At the PBEsol level, Sc2NiZn3 [R-3m] shows a ΔE_f of -0.4 eV per atom.
At the LAK level, PbAg2Cl4 [C2/m] (remark: doubtful: it includes the strain energy of another functional's geometry) shows a ΔE_f of -1.1 eV per atom.
At the r²SCAN level, AlGa2AsSb2 [I-4m2] shows a ΔE_f of 0.1 eV per atom.
According to WC, CaLiAs [P63/mmc] has a ΔE_f of -1.0 eV per atom.
According to r²SCAN, half-Heusler PbNiHf has a ΔE_f of -0.4 eV per atom.
According to r²SCAN, Sn2NiMn5N2 [I4/mmm] has a ΔE_f of -0.2 eV per atom.
According to r²SCAN, Al3BN2Sb2 [Cm] has a ΔE_f of -0.3 eV per atom.
At the PBEsol level, CaSnPbTe3 [Imm2] shows a ΔE_f of -0.8 eV per atom.
According to PET-MAD-S 1.6 (machine-learned potential), KRb3Cs2At6 [Cm] has a ΔE_f of -1.6 eV per atom.
At the r²SCAN level, GaZn2Hf3 [P4/mmm] shows a ΔE_f of -0.3 eV per atom.
According to PET-MAD-S 1.6 (machine-learned potential), Li5NaH4At2 [C222] has a ΔE_f of -0.6 eV per atom.
According to PBEsol, Cu3AgCo [R3m] has a ΔE_f of 0.2 eV per atom.